a-InGaZnO4:H_i, realization no. 4 of the 168-atom cell by r2SCAN + transition-state theory (remark: a learned potential made the glass; the activation energy is too high, to judge by measurements) → log10 of the defect's diffusivity in cm²/s (charge +1, at 100 °C) -18.7, log10 of the defect's diffusivity in cm²/s (charge +1, at 200 °C) -14.8, log10 of the defect's diffusivity in cm²/s (charge +1, at 300 °C) -12.2, log10 of the defect's diffusivity in cm²/s (charge +1, at 400 °C) -10.4
H_i defect in amorphous In-Ga-Zn oxide, cation ratio In:Ga:Zn = 1:3:2, realization no. 2 of the 168-atom cell by r2SCAN + transition-state theory (remark: a learned potential made the glass; the activation energy is too high, to judge by measurements) → log10 of the defect's diffusivity in cm²/s (at 100 °C, Fermi level at the conduction band minimum, with trapping at charge -1) -18.5, log10 of the defect's diffusivity in cm²/s (at 200 °C, Fermi level at the conduction band minimum, with trapping at charge -1) -14.8, log10 of the defect's diffusivity in cm²/s (at 300 °C, Fermi level at the conduction band minimum, with trapping at charge -1) -12.4, log10 of the defect's diffusivity in cm²/s (at 400 °C, Fermi level at the conduction band minimum, with trapping at charge -1) -10.7
interstitial H in amorphous In-Ga-Zn oxide (In:Ga:Zn = 1:4:1), 174-atom sample no. 1 by r2SCAN + transition-state theory (remark: a learned potential made the glass; the activation energy is too high, to judge by measurements) → log10 of the defect's diffusivity in cm²/s (charge +1, at 100 °C) -18.2, log10 of the defect's diffusivity in cm²/s (charge +1, at 200 °C) -14.8, log10 of the defect's diffusivity in cm²/s (charge +1, at 300 °C) -12.6, log10 of the defect's diffusivity in cm²/s (charge +1, at 400 °C) -11.1
interstitial H in amorphous In-Ga-Zn oxide (In:Ga:Zn = 4:2:3), 168-atom sample no. 1 by HISS + transition-state theory with r2SCAN prefactors (remark: a learned potential made the glass; the activation energy is too high, to judge by measurements; the highest saddle's energy is only estimated) → log10 of the defect's diffusivity in cm²/s (charge +1, at 100 °C) -22.8, log10 of the defect's diffusivity in cm²/s (charge +1, at 200 °C) -18.0, log10 of the defect's diffusivity in cm²/s (charge +1, at 300 °C) -14.9, log10 of the defect's diffusivity in cm²/s (charge +1, at 400 °C) -12.7
H_i defect in amorphous In-Ga-Zn oxide, cation ratio In:Ga:Zn = 2:3:1, realization no. 3 of the 174-atom cell by HISS + transition-state theory with r2SCAN prefactors (remark: a learned potential made the glass; the activation energy is too high, to judge by measurements; the highest saddle's energy is only estimated) → log10 of the defect's diffusivity in cm²/s (charge +1, at 100 °C) -17.8, log10 of the defect's diffusivity in cm²/s (charge +1, at 200 °C) -14.3, log10 of the defect's diffusivity in cm²/s (charge +1, at 300 °C) -12.0, log10 of the defect's diffusivity in cm²/s (charge +1, at 400 °C) -10.4
a-Ga2O3 containing one V_O, realization no. 8 of the 180-atom cell by DD-PBE0 + transition-state theory with r2SCAN prefactors (remark: a learned potential made the glass; not checked against measurements) → log10 of the defect's diffusivity in cm²/s (at 100 °C, Fermi level at the conduction band minimum, with trapping at charge 0) -54.9, log10 of the defect's diffusivity in cm²/s (at 200 °C, Fermi level at the conduction band minimum, with trapping at charge 0) -43.7, log10 of the defect's diffusivity in cm²/s (at 300 °C, Fermi level at the conduction band minimum, with trapping at charge 0) -36.4, log10 of the defect's diffusivity in cm²/s (at 400 °C, Fermi level at the conduction band minimum, with trapping at charge 0) -31.3
O-site vacancy in amorphous quaternary In–Ga–Zn–O, In:Ga:Zn = 1:1:2, realization no. 4 of the 162-atom cell by HISS + transition-state theory with r2SCAN prefactors (remark: a learned potential made the glass; not checked against measurements; corrected for the glass's own relaxation) → log10 of the defect's diffusivity in cm²/s (at 100 °C, Fermi level at the conduction band minimum, with trapping at charge 0) -27.2, log10 of the defect's diffusivity in cm²/s (at 200 °C, Fermi level at the conduction band minimum, with trapping at charge 0) -21.7, log10 of the defect's diffusivity in cm²/s (at 300 °C, Fermi level at the conduction band minimum, with trapping at charge 0) -18.1, log10 of the defect's diffusivity in cm²/s (at 400 °C, Fermi level at the conduction band minimum, with trapping at charge 0) -15.6
an O vacancy in amorphous In-Ga-Zn oxide (In:Ga:Zn = 1:1:4), 156-atom sample no. 4 by r2SCAN + transition-state theory (remark: a learned potential made the glass; not checked against measurements) → log10 of the defect's diffusivity in cm²/s (charge +2, at 100 °C) -20.3, log10 of the defect's diffusivity in cm²/s (charge +2, at 200 °C) -16.2, log10 of the defect's diffusivity in cm²/s (charge +2, at 300 °C) -13.4, log10 of the defect's diffusivity in cm²/s (charge +2, at 400 °C) -11.4